DFT results

## SiH2I/NiSi2(111) (Si termination, PF3 precoverage 1.7 nm⁻²), in-plane cell area 1.15 nm²
rev-vdW-DF2 results
remark: an adsorbed state may be short-lived
shortest bond from adsorbate Si to surface Si: 2.33 Å
internal Si-H bond length of the adsorbate: 1.50 Å
internal Si-I bond length of the adsorbate: 2.50 Å

## SiHI2* on Si-terminated tetragonal WSi2(112) with Br* preadsorbed at 6.4 nm⁻², in-plane cell area 1.24 nm²
rev-vdW-DF2 results
remark: the surface itself rearranges; the layer rearranges into a higher form than its reference, and a lower one may exist; the layer has a lower arrangement that the search missed
shortest bond from adsorbate Si to surface Si: 2.41 Å
longest I-Si bond length in the adsorbate: 2.47 Å
internal Si-H bond length of the adsorbate: 1.50 Å